kesterite-type copper zinc tin sulfide, [001] axis strained uniaxially by +0.5% | DFT-PBEsol | average transverse strain: -0.197 %